DFT results

HfTeH2 (space group R-3m, no. 166); r2SCAN+D3(BJ); density 8.808 g/cm³; mean distance to the nearest neighbour 2.256 Å; lattice constant a 3.572 Å; lattice constant c 31.54 Å; mean distance from the Te site to its 7 nearest neighbours 2.918 Å
ZnBiI (space group Cmcm, no. 63), [001] axis strained uniaxially by -1.6%; MACE-MPA-0+D3(BJ) (machine-learned potential); volume 34.1 Å³/atom
Ir3PtCu4 (space group P4/mmm, no. 123); PET-OMAD-S (machine-learned potential); elastic constant C44 96.63 GPa; Poisson's ratio (Hill average) 0.341; longitudinal speed of sound in a polycrystal 4.494 km/s; transverse speed of sound in a polycrystal 2.210 km/s; elastic Debye temperature 314.7 K
Heusler HfPd2Sn (space group Fm-3m), -0.8% biaxial strain in the (001) plane; DFT (PBEsol); lowest optical phonon at the zone centre (negative if imaginary) 90.38 cm⁻¹
ordered ZrS1.5Te0.5 (space group P3m1, no. 156), (0001) plane strained biaxially by -1%; r2SCAN+rVV10; volume 24.4 Å³/atom
K2PbHfTe4 (space group P2/m, no. 10), under 1 GPa; DFT (PBEsol); theoretical smallest direct gap 0.335 eV
MgScZnSn (space group F-43m, no. 216); HSE06 hybrid DFT; density of states within about 0.2 eV of the Fermi level 0.626 states/eV per atom; mean Fermi velocity 6.162 10⁵ m/s
Ba4Cd2BiAs3 (space group Cm, no. 8); HSE06 hybrid DFT; formation energy -1.06 eV/atom
AlIn3Se4 (space group Pm-3m); DFT (PBEsol); volume 23.4 Å³/atom
Ta4GaSi (space group I422, no. 97), constrained to the Zr4GaSi lattice; HISS; theoretical band gap 0.00 eV
Rb2In2PbSn (space group P4mm); DFT (PBEsol); formation energy -0.22 eV/atom
nickel disulfide (space group P-3m1, no. 164); PBEsol+DMFT; largest lasting moment of a d shell in the paramagnet 0.076 μB; largest instantaneous moment of a d shell 1.112 μB; mass enhancement of the quasiparticles 1.129